Simulation summary

Calculations on CH$_{3}$C(CH)(O)C(CH)CH$_{2}$(a) → CH$_{3}$C(O)C(CH)CH$_{2}$(a) + CH(a) on the ruthenium (10-11) surface with RPBE//rev-vdW-DF2 (remark: not checked against measurements) yield a ΔE$_{rxn}$ (species adsorbed separately) of -1.42 eV.
Calculations on an isolated pair of neutral As and Hg atoms (lowest electronic state found, relative to the separate atoms) with scalar-relativistic r²SCAN (remark: not checked against measurements) yield an interatomic potential at 1.4 Å of 35.84 eV, an interatomic potential at 1.5 Å of 23.02 eV, an interatomic potential at 1.6 Å of 14.71 eV, an interatomic potential at 1.8 Å of 5.829 eV, an interatomic potential at 2 Å of 2.189 eV and an interatomic potential at 2.2 Å of 0.835 eV.
Calculations on the reaction W(CO)6 → W(CO)5* + CO on amorphous Al$_{2}$O$_{3}$ film surface with an areal OH density of 7.2/nm² (1.11 nm² supercell, gas pressure 10 Pa) with transition-state theory on rev-vdW-DF2//r²SCAN+rVV10 (remark: this method missed its lab check on sticking probabilities; includes a surface proton's move; one patch of a glass that a learned potential made; other bonds change too; the slab has a lower form) yield a log10 of the net rate per site in s⁻¹ at 150 °C, ignoring competing reactions of -9.6, a log10 of the net rate per site in s⁻¹ at 250 °C, ignoring competing reactions of -7.9, a log10 of the net rate per site in s⁻¹ at 350 °C, ignoring competing reactions of -6.7 and a log10 of the net rate per site in s⁻¹ at 450 °C, ignoring competing reactions of -5.8.
Calculations on monoclinic (P21/c) ZrO$_{2}$ with Ta on 12.5% of cation sites and N on 6.25% of anion sites (fully relaxed Zr$_{28}$Ta$_{4}$O$_{60}$N$_{4}$ supercell, one special quasi-random structure) with HSE06 (remark: not checked against measurements) yield a theoretical energy gap (counting any defect levels) of 4.49 eV.
Calculations on BH$_{3}$ on mono-Cl-terminated Si(100)-(2×1), both dimer atoms carrying one Cl each (molecular adsorption, coverage 0.85 nm⁻²) with HSE06-D3//r²SCAN+rVV10 (remark: not checked against measurements; at best metastable, as a reacted form is lower in r2SCAN+rVV10) yield an adsorption energy referenced to half a gas-phase B$_{2}$H$_{6}$ molecule of 0.74 eV.
Calculations on a free pair of neutral boron and gold atoms (lowest-energy state found, with respect to the isolated atoms) with scalar-relativistic r²SCAN (remark: not checked against measurements) yield an interatomic potential at 0.5 Å of 632.2 eV, an interatomic potential at 0.6 Å of 361.1 eV, an interatomic potential at 0.7 Å of 211.4 eV, an interatomic potential at 0.8 Å of 122.8 eV, an interatomic potential at 0.9 Å of 71.72 eV and an interatomic potential at 1 Å of 41.81 eV.
With DD-r²SCAN, we obtain for a substitutional fluorine impurity at the nitrogen site ($\mathrm{F_{N}}$) in gallium mononitride (lowest-energy structure taken separately for each charge) (remark: not checked against measurements) a relaxation volume in charge state 0 of 5.4 Å3, a formation energy sensitivity to equibiaxial tensile strain in the (001) plane for the defect with charge 0, ∂E$_{form}$/∂ε of -48 meV/%, a dE_f/dε for uniaxial stress ∥ [100] (ε > 0 in tension, q = 0, min. over orientations) of -74 meV/% and a strain derivative of the defect formation energy for uniaxial stress along [100] (tensile strain positive), charge state 0, maximum over defect orientations of 70 meV/%.
Calculations on a free-standing 0.79 nm diameter [001] nanowire of TiSi2 (Fddd) (with a the shortest axis and c the longest, 30 atoms per repeat, as Ti10Si20, 300 K, current along the wire) with PBEsol on rescaled r²SCAN geometries (remark: not checked against measurements; partly reconstructed from the ideal cut; gapped, so only thermal carriers conduct and the value is very unsure) yield a conductance in the ballistic limit of 0.263 G₀, a ballistic Landauer conductance per cross-sectional area G/A of 0.0417 ×10¹⁵ S/m², a conductance per unit cross section relative to bulk in the ballistic limit of 0.0774 and a conductivity normalised by its bulk value at the same constant τ of 0.0140.